DFT results

| compound | method | remark | Schottky barrier to the conduction band [eV] | Schottky barrier to the valence band [eV] |
|---|---|---|---|---|
| full-Heusler Co₂MnSn (110)/tetragonal BaTiO₃ (100) interface | r²SCAN+rVV10 with HSE06 band edges | this method failed a lab check: a barrier's change between two metals on one substrate | 0.17 | 3.11 |